| Crystal | Symmetry | Case | Functional | Remark | Result |
|---|---|---|---|---|---|
| ReK₃H₆ | Fm-3m, No. 225 | (110) slab, film thickness 9.0 Å | hybrid DFT (HSE06) | doubtful | CBM depth below vacuum 1.53 eV |
| CdZn₂Co₆Si₃ | Cmmm, No. 65 | - | hybrid DFT (HSE06) | - | K_0 189 GPa |